Calculated properties

MnPt₂Se₆ (P3̄1m, #162) / DFT-HSE06 / calculated direct band gap 0.45 eV / calculated SOC-corrected band gap 0.42 eV